Simulation summary

When SrSn5 (#71) is calculated with r2SCAN, the energy of formation is -0.24 eV/atom.

We ran HSE06 on Al3GaP2As2 (#2) and found that its energy of formation is -0.36 eV/atom.

When Cd2Ge2P3As (C2) is calculated with PET-MAD-S 1.6 (machine-learned potential), the energy of formation is -0.16 eV/atom.

We ran HSE06 on AlGa3Se6 (Cm) and found that its energy of formation is -0.78 eV/atom.

When CuV2F12 (#2) is calculated with rVV10, the energy of formation is -2.59 eV/atom.

When Ru2Ni3Cu2 (R-3m) is calculated with r2SCAN+rVV10 (remark: doubtful: it includes the strain energy of another functional's geometry), the energy of formation is 0.15 eV/atom.

When Sc5SiS4 (#87) is calculated with r2SCAN, the energy of formation is -1.91 eV/atom.

We ran PBEsol on In7As3Sb4 (#160) and found that its energy of formation is -0.10 eV/atom.

We ran HSE06 on SrYAu2Al2 (Pmn21) (remark: doubtful: it includes the strain energy of another functional's geometry) and found that its energy of formation is -0.70 eV/atom.

When Rh2Co (#164) is calculated with r2SCAN, the energy of formation is 0.04 eV/atom.

We ran HSE06 on Ag3Cu2 (P4mm) (remark: doubtful: it includes the strain energy of another functional's geometry) and found that its energy of formation is 0.05 eV/atom.

We ran PBEsol on Ta4GaC3 (#194) and found that its energy of formation is -0.67 eV/atom.

When Ti8Al2C3N3 (#164) is calculated with PBEsol, the energy of formation is -1.24 eV/atom.

When hafnium germanate (#113) is calculated with MACE-MPA-0 (machine-learned potential), the energy of formation is -2.67 eV/atom.

We ran PBEsol on Hf2ZrS4Se2 (#8) (remark: doubtful: it includes the strain energy of another functional's geometry) and found that its energy of formation is -1.51 eV/atom.

When RhPt (#166) is calculated with HSE06 (remark: doubtful: it includes the strain energy of another functional's geometry), the energy of formation is -0.01 eV/atom.

When NbNi (phase not stated) is measured, the formation enthalpy is -45.2 kJ/mol. When NbNi (#123) is calculated with r2SCAN+rVV10 (remark: doubtful: it includes the strain energy of another functional's geometry), the energy of formation is -0.14 eV/atom.

When Li4SnPbS4Se2 (Cm) is calculated with HSE06, the energy of formation is -0.88 eV/atom.

When Y5LuRu4Ni2 (#139) is calculated with HSE06, the energy of formation is -0.48 eV/atom.

We ran PBEsol on Ca2AlGaO5 (#1) and found that its energy of formation is -2.82 eV/atom.

We ran LDA on Y2Ni2Cu3 (#12) (remark: doubtful: it includes the strain energy of another functional's geometry) and found that its energy of formation is -0.24 eV/atom.

When Fe4CoAl (#123) is calculated with BEEF-vdW (remark: doubtful: it includes the strain energy of another functional's geometry), the energy of formation is -0.13 eV/atom.

When Ta2MoGa2 (#127) is calculated with r2SCAN, the energy of formation is -0.27 eV/atom.

When CaAs2 (#62) is calculated with LDA (remark: doubtful: it includes the strain energy of another functional's geometry), the energy of formation is -0.78 eV/atom.